Calculations on Sm2CrMoO8 (I-4m2) with HSE12s yield a calculated E_gap of 0.00 eV.
Calculations on SbSeBr (P3m1, No. 156) with SCAN+rVV10 yield a calculated E_gap of 1.03 eV. When SbSeBr (SbSI type, Pnma) is measured, the band gap is 1.84 eV.
Calculations on the (100) surface of YScGa (P4/nmm) (10.6 Å film) with r2SCAN yield a calculated E_gap of 0.00 eV.
With LDA, we obtain for Ta6PdPt (Pm-3) a calculated E_gap of 0.00 eV.
Calculations on HgIn2PbCl4 (C2/m) with sX-LDA yield a calculated E_gap of 1.57 eV.
With mBEEF, we obtain for a freestanding sheet of ZrHf3S4Te4 (Pm, No. 6) (2L) a calculated E_gap of 0.00 eV.
With HSE06, we obtain for the (11-20) Ra2AsI surface (R-3m, No. 166) (9.8 Å thick film) a calculated E_gap of 1.34 eV.
With HSE06, we obtain for the (010) Sn2Ti surface (Fddd, No. 70) (4.8 Å thick film) a calculated E_gap of 0.00 eV.
Calculations on BaSrNiO4 (Cmcm) with PBEsol yield a calculated E_gap of 0.00 eV.
With LDA, we obtain for Tl2Li4ICl5 (I-42m, No. 121) a calculated E_gap of 3.11 eV.
Calculations on the (11-20) Ga2In3As2Sb3 surface (R3m, No. 160) (8.8 Å thick film) with HISS yield a calculated E_gap of 1.51 eV.
With HSE06, we obtain for the (10-10) Fe3RuTa2 surface (P6_3/mmc, No. 194) (4.1 Å thick film) a calculated E_gap of 0.00 eV.
With HSE06, we obtain for the (010) Ru3TiSc2Si3 surface (Amm2, No. 38) (5.8 Å thick film) a calculated E_gap of 0.00 eV.
Calculations on Sc2MgSi2 (P4/mbm, No. 127) with SCAN+rVV10 yield a calculated E_gap of 0.00 eV.
Calculations on the (0001) surface of NiSe (P63/m) (3.7 Å film) with LDA yield a calculated E_gap of 0.18 eV.
Calculations on the (100) surface of W4Mo (I4/m) (7.0 Å film) with PBEsol yield a calculated E_gap of 0.00 eV.
Calculations on a slab cut parallel to the (10-10) plane of Cu2YLiP2 (approx. thickness 14 Å, Ag instead of the outermost Cu) with HSE06 yield a calculated E_gap of 0.00 eV.
Calculations on a freestanding sheet of TiHfSe4 (C2/m, No. 12) (2L) with optPBE-vdW yield a calculated E_gap of 0.00 eV.
Calculations on the (10-10) CuAu2 surface (P-62m, No. 189) (19.5 Å thick film) with HSE06 yield a calculated E_gap of 0.00 eV.
Calculations on the (100) Ni2MgP2 surface (I4/mmm, No. 139) (11.5 Å thick film) with HSE06 yield a calculated E_gap of 0.00 eV.
With r2SCAN+SOC, we obtain for ZrSc4N5 (Immm, No. 71) a calculated E_gap of 0.00 eV.
Calculations on LaCoBC (Cc) with PBEsol yield a calculated E_gap of 0.00 eV.
Calculations on RhIr2CoY2 (C2/m, No. 12) with HSE06 yield a calculated E_gap of 0.00 eV.
Calculations on Bi3Mg4K (R-3m, No. 166) with PBEsol yield a calculated E_gap of 0.00 eV.
Calculations on AlZn2Ba (R-3m, No. 166) with r2SCAN+SOC yield a calculated E_gap of 0.00 eV.
Calculations on the (11-20) KAsSeO6 surface (P312, No. 149) (4.8 Å thick film) with MS-B86bl yield a calculated E_gap of 3.40 eV.
With optB88-vdW, we obtain for the (100) surface of MgYSc (P4/nmm) (8.4 Å film) a calculated E_gap of 0.00 eV.
With HSE12s, we obtain for the (10-10) Al3NiY3Ge2 surface (P-62m, No. 189) (11.9 Å thick film) a calculated E_gap of 0.00 eV.
With HSE06, we obtain for the (001) In2ZnSc surface (Cmcm, No. 63) (12.4 Å thick film) a calculated E_gap of 0.00 eV.
With AM05, we obtain for the (11-20) Mo2ZrSiC4 surface (P3m1, No. 156) (5.1 Å thick film) a calculated E_gap of 0.00 eV.
Calculations on the (100) Ag3MnSe4 surface (I-42m, No. 121) (8.8 Å thick film) with HSE06 yield a calculated E_gap of 0.00 eV.
With HISS+SOC, we obtain for a slab cut parallel to the (101) plane of Au4Rh (thickness ≈ 10 Å, indexed as {531} in the underlying cubic cell) a calculated E_gap of 0.00 eV.